{"compound": "CaCrP2O7", "space_group": "P-1", "system": "neutral Ca-on-Cr antisite, 44-atom cell", "method": "r²SCAN", "remark": "not the ground state", "net spin moment of the cell [μB]": 12, "largest spin moment on one atom [μB]": 3.303}
{"compound": "Mg6SSe5", "space_group": "C2/m, No. 12", "system": "Sb at the S position, substituted fraction x = 1/4", "method": "LDA", "remark": "doubtful", "net spin moment of the cell [μB]": 0.305, "largest spin moment on one atom [μB]": 0.060}
{"compound": "Ru2IrCo", "space_group": "P-6m2, No. 187", "system": "Pt at the Co position, doped with 25% platinum", "method": "PBEsol", "remark": "doubtful", "net spin moment of the cell [μB]": 2.408}
{"compound": "MgTi2O5", "space_group": "C2/c", "system": "V substituting for Ti, 1 in 12", "method": "r²SCAN", "net spin moment of the cell [μB]": 1, "largest spin moment on one atom [μB]": 0.777}
{"compound": "Cs2PbTe2", "space_group": "C2/c, No. 15", "system": "I at the Te position, substituted fraction x = 1/12", "method": "r2SCAN+rVV10", "net spin moment of the cell [μB]": 1, "largest spin moment on one atom [μB]": 0.274}
{"compound": "MnCu3Al6", "space_group": "P3m1, No. 156", "system": "Hg at the Al position (site 3 of 6), substituted fraction x = 1/24", "method": "rev-vdW-DF2", "remark": "doubtful", "net spin moment of the cell [μB]": 5.293}
{"compound": "Sr3Hf3HO8", "space_group": "I4/mcm", "system": "middle pair", "method": "BEEF-vdW", "remark": "doubtful", "net spin moment of the cell [μB]": 0.182, "largest spin moment on one atom [μB]": 0.022}
{"compound": "delafossite AgAlO2", "space_group": "R-3m", "system": "Ni substituting for Al, 14.3% Ni", "method": "PBEsol", "net spin moment of the cell [μB]": 1.001, "largest spin moment on one atom [μB]": 0.759}
{"compound": "Ni2GeO4", "space_group": "Fd-3m", "system": "B substituting for Ge, 1 in 4", "method": "PBEsol+SOC", "remark": "doubtful: the moment doesn't fit the electron count, so bands are partly filled on this k-mesh", "net spin moment of the cell [μB]": 16.38, "largest spin moment on one atom [μB]": 1.555, "largest orbital moment on one atom, in size [μB]": 0.139}
{"compound": "Cr3Mn3O8", "space_group": "C2/m, No. 12", "system": "W at the Cr position (site 1 of 2), substituted fraction x = 1/6", "method": "r²SCAN", "remark": "not the ground state; doubtful: the moment doesn't fit the electron count, so bands are partly filled on this k-mesh", "net spin moment of the cell [μB]": 40.88, "largest spin moment on one atom [μB]": 4.139}
{"compound": "La3YO6", "space_group": "P-6m2, No. 187", "system": "neutral missing La atom (site 2 of 3), cell size N_atoms = 30", "method": "r²SCAN", "net spin moment of the cell [μB]": 2.926, "largest spin moment on one atom [μB]": 0.290}
{"compound": "In2AlP2As", "space_group": "P3m1, No. 156", "system": "Ru at the In position (site 1 of 4), substituted fraction x = 1/16", "method": "r²SCAN", "remark": "doubtful", "net spin moment of the cell [μB]": 1, "largest spin moment on one atom [μB]": 0.455}
{"compound": "MgCd2Zn5O8", "space_group": "Pm, No. 6", "system": "neutral missing Zn atom (site 2 of 5), cell size N_atoms = 32", "method": "r2SCAN+D3(BJ)", "net spin moment of the cell [μB]": 1.972, "largest spin moment on one atom [μB]": 0.352}
{"compound": "skippenite (Bi2Se2Te)", "space_group": "R-3m", "system": "Re substituting for Bi, 1 in 14", "method": "r²SCAN", "net spin moment of the cell [μB]": 2, "largest spin moment on one atom [μB]": 1.367}
{"compound": "CsRbK2Cl4", "space_group": "P2/m, No. 10", "system": "neutral Cl interstitial, cell size N_atoms = 32", "method": "MS-B86bl", "net spin moment of the cell [μB]": 1, "largest spin moment on one atom [μB]": 0.415}
{"compound": "Ba3Ti2SnO9", "space_group": "Cmm2", "system": "neutral O vacancy (next to 2 Ti), 30-atom cell", "method": "r²SCAN", "net spin moment of the cell [μB]": 2, "largest spin moment on one atom [μB]": 0.264}
{"compound": "NbSeBr3", "space_group": "P2/c, No. 13", "system": "neutral Nb interstitial, cell size N_atoms = 40", "method": "r2SCAN+D3(BJ)", "net spin moment of the cell [μB]": 1, "largest spin moment on one atom [μB]": 0.967}
{"compound": "Li2TaNbO6", "space_group": "P4mm, No. 99", "system": "Mo at the Nb position, substituted fraction x = 1/4", "method": "r2SCAN+D3(BJ)-ATM", "net spin moment of the cell [μB]": 1, "largest spin moment on one atom [μB]": 0.451}
{"compound": "Ti3CrTe8", "space_group": "R-3m, No. 166", "system": "neutral missing Te atom (next to 1 Cr and 2 Ti), cell size N_atoms = 24", "method": "HSE12s", "net spin moment of the cell [μB]": 6.502, "largest spin moment on one atom [μB]": 3.779}
{"compound": "Zr3Mn8Ga", "space_group": "P3m1, No. 156", "system": "neutral missing Mn atom (next to 6 Mn), cell size N_atoms = 36", "method": "HSE06", "remark": "doubtful: the cells may be in different spin or electronic states, so their differences needn't come from the stated change", "net spin moment of the cell [μB]": 67.52, "largest spin moment on one atom [μB]": 3.638}
{"compound": "BeAl2SiN4", "space_group": "I-42m, No. 121", "system": "Pb at the Al position, substituted fraction x = 1/16", "method": "PBEsol", "net spin moment of the cell [μB]": 1, "largest spin moment on one atom [μB]": 0.148}
{"compound": "K5CoSeO2", "space_group": "P4/mmm, No. 123", "system": "neutral missing O atom, cell size N_atoms = 36", "method": "EV93", "net spin moment of the cell [μB]": 8.005, "largest spin moment on one atom [μB]": 1.994}
{"compound": "Al3AsSb2", "space_group": "I-4m2", "system": "neutral As vacancy, 54-atom cell", "method": "HSEsol", "remark": "doubtful", "net spin moment of the cell [μB]": 1}
{"compound": "chalcopyrite CuGaSe2", "system": "Fe at the Ga position, substituted fraction x = 1/8", "method": "PBEsol", "remark": "doubtful: the moment doesn't fit the electron count, so bands are partly filled on this k-mesh", "net spin moment of the cell [μB]": 4.188, "largest spin moment on one atom [μB]": 3.154}